{"compound": "Au4Ga2Sn5", "space_group": "C2/m", "method": "r²SCAN", "plasma frequency ω_p [eV]": 6.68, "root-mean-square Fermi velocity [×10⁵ m/s]": 9.78, "λ × ρ_0 [×10⁻¹⁶ Ω m²]": 11.4, "minimum plasma energy ħω_p [eV]": 6.32, "maximum plasma frequency [eV]": 7.16, "ρ_0λ along the best axis [×10⁻¹⁶ Ω m²]": 10.1}
{"compound": "V2PdC", "space_group": "R-3m", "method": "r²SCAN", "V 3d partial density of states at the Fermi level per eV per V atom": 1.00, "Pd 4d partial density of states at the Fermi level per eV per Pd atom": 0.40, "C 2p partial density of states at the Fermi level per eV per C atom": 0.045}
{"compound": "La2MgPdO6", "space_group": "R-3", "method": "r²SCAN", "in-plane electron effective mass m*_ab [m_0]": 2.0, "electron mass parallel to the c-axis [m_0]": 1.5}
{"compound": "NaTlZrBr6", "space_group": "P-31c", "method": "r²SCAN+rVV10", "electric field gradient V_zz at Zr [×10²¹ V/m²]": -0.57, "η_Q(Zr)": 0.00, "Zr quadrupolar coupling magnitude [MHz]": 2.43, "highest pure quadrupole resonance frequency of zirconium [MHz]": 0.729, "electric field gradient V_zz at Br [×10²¹ V/m²]": 14.5, "η_Q(Br)": 0.31}
{"compound": "CoFe2Se4", "space_group": "C2/m", "method": "r²SCAN", "minimum iron–selenium bond distance d_min [Å]": 2.42, "minimum cobalt–selenium bond distance d_min [Å]": 2.50}
{"compound": "Ti2NbSn", "space_group": "Cmcm", "method": "r²SCAN", "elastic stiffness constant C44 [GPa]": 52.4, "elastic stiffness constant C55 [GPa]": 46.9, "elastic stiffness constant C66 [GPa]": 66.7}
{"compound": "Sc6SiSe3S2", "space_group": "C2/m", "method": "r²SCAN", "K_0 [GPa]": 89}
{"compound": "Rb2MnCrS4", "space_group": "Fddd", "method": "r²SCAN+rVV10", "maximum integrated spin magnetization within an atomic sphere [μ_B]": 3.91}
{"compound": "Y11Mg9Pt4", "space_group": "Cmmm", "method": "r²SCAN", "atomic volume [Å³/atom]": 25.3}
{"compound": "Y2FeIr4Ge3", "space_group": "P-4m2", "method": "r²SCAN", "elastic stiffness constant C11 [GPa]": 231, "elastic stiffness constant C12 [GPa]": 145, "elastic stiffness constant C13 [GPa]": 144, "elastic stiffness constant C33 [GPa]": 246, "elastic stiffness constant C44 [GPa]": 55.4, "elastic stiffness constant C66 [GPa]": 75.3}
{"compound": "RbGa(HPO3)2", "space_group": "P63mc", "method": "HSE", "calculated minimum direct energy gap [eV]": 6.49, "calculated band-gap energy (incl. SOC) [eV]": 6.49}
{"compound": "CrPo2", "space_group": "Pnnm", "method": "r²SCAN+rVV10", "Cr 3d electron count per atom (filled states)": 4.9, "normalized first moment of the occupied Cr 3d projected density of states about E_F [eV]": -2.23, "Po 6p electron count per atom (filled states)": 4.3, "normalized first moment of the occupied Po 6p projected density of states about E_F [eV]": -3.15}
{"compound": "Na2LiPS4", "space_group": "I-42m", "method": "r²SCAN", "average electron effective mass [m_0]": 0.66}
{"compound": "TiRh5In4", "space_group": "P4/mmm", "method": "r²SCAN", "minimum titanium–rhodium bond distance d_min [Å]": 2.64, "minimum rhodium–indium bond distance d_min [Å]": 2.77}
{"compound": "HfRh2Pd", "space_group": "P4/mmm", "method": "r²SCAN", "electric field gradient V_zz at Pd [×10²¹ V/m²]": -4.30, "η_Q(Pd)": 0.00, "Pd quadrupolar coupling magnitude [MHz]": 68.7, "highest pure quadrupole resonance frequency of palladium [MHz]": 20.6}
{"compound": "Gd2Ag", "space_group": "I4/mmm", "method": "r²SCAN", "Gd 5d partial density of states at the Fermi level per eV per Gd atom": 0.67, "Gd 4f partial density of states at the Fermi level per eV per Gd atom": 0.046, "Ag 4d partial density of states at the Fermi level per eV per Ag atom": 0.051}